DFT results

the Fe-Ir compound Fe5Ir [#38] (sheared by +0.75% between the [100] and [001] axes) was studied in optB86b-vdW (remark: doubtful), where its magnetic moment per atom equals 0.0 μ_B/atom. NaAg2AlH6 (sodium silver aluminum hydride) [#225] was studied in DFT (PBEsol), where its calculated bandgap equals 0.2 eV. Within PBEsol+SOC, the Y-Ni-Mn compound YNiMn [#51] is found to have a DOS within ~0.2 eV of EF of 1.232 states/eV per atom. Within r2SCAN meta-GGA, the La-Ni-Al compound LaNi4Al2 [#139] is found to have an enthalpy of formation of -0.5 eV per atom. Within HSE06 hybrid DFT, Rb2PdH6 (rubidium palladium hydride) [#225] (ε_biax = -0.5% in the (001) plane) is found to have an atomic volume of 17 Å3/atom. the Y-Fe-Ni compound YFe3Ni2 [#191] was studied in DFT (PBEsol), where its calculated bandgap equals 0.0 eV. B2 CaHg was studied in SevenNet-0 (machine-learned potential), where its Hill-averaged shear modulus GH equals 14.00 GPa, its Young's modulus E in the Hill approximation equals 37.28 GPa, its C11 equals 53.81 GPa, its C12 equals 28.43 GPa, its C44 equals 14.95 GPa and its Hill-averaged Poisson ratio equals 0.332. the Ba-Pd-Sn compound BaPdSn3 [#107] was studied in r2SCAN meta-GGA, where its DOS within ~0.2 eV of EF equals 0.344 states/eV per atom. Within PET-OMat-S (machine-learned potential), the Pd-Ni-Cd compound PdNi2Cd [#123] is found to have an atomic volume of 14 Å3/atom. Within rev-vdW-DF2, B3GaN4 [#44] (at a pressure of 6 GPa) (remark: doubtful) is found to have a hole effective mass (harmonic mean over directions) of 0.764 m_e. Within MACE-MPA-0 (machine-learned potential), C4Ge5Si7 [#6] (+1% uniaxial strain parallel to [001]) is found to have an atomic volume of 16 Å3/atom. Within OFR2, the V-Cu compound VCu3 [#194] (remark: not the ground state; doubtful: it includes the strain energy of another functional's geometry) is found to have a total-energy difference E − E_P4/mmm of 130.0 meV per atom. Ca2MoO5 [C2] (-0.75% biaxial strain in the (001) plane) was studied in DFT (PBEsol), where its E_strain equals 0.838 meV per atom and its ⟨σ∥⟩ (tension positive) equals -0.915 GPa. Within rVV10, orthorhombic CHN (remark: doubtful: it relaxed to a cell whose proportions differ from the given one's by over 8%) is found to have a calculated bandgap of 6.2 eV. BrN3Pb [#11] (in the PbN3Cl lattice) was studied in MS1, where its calculated Eg (direct) equals 3.123 eV. CsTlTcFCl5 [P4mm] was studied in r2SCAN meta-GGA, where its atomic volume equals 27 Å3/atom.